Calculated properties

crystal & case & functional & remark & transition-state level on the energy profile, with the gas-phase reactant as zero [eV] \\
\hline
loss of one H atom from adsorbed CH$_{3}$CH(CH$_{3}$)OH to the Mo(110) surface, leaving CH$_{3}$CH(CH$_{2}$)OH* and H*, at a CH$_{2}$CHCH$_{2}$ precoverage of 2.7 per nm² & slab cell with a surface area of 1.12 nm² & rev-vdW-DF2 & this method missed its lab check on clean surfaces' barriers; any barrier to entering the layer is left out & 0.30 \\
reaction Ir(hfac)(CO)$_{2}$* → Ir(CF$_{3}$C(O)CC(CF$_{3}$)O)(CO)$_{2}$* + H* on Ir(111) precovered with 11.2 Al per nm² & 1.61 nm² cell, hfac: hexafluoroacetylacetonate & rev-vdW-DF2 & this method missed its lab check on clean surfaces' barriers; the surface itself rearranges; the layer rearranges into a higher form than its reference, and a lower one may exist; the search may have missed a lower arrangement of the layer; only an estimate, as no saddle converged; further bonds break past the saddle & -3.36 \\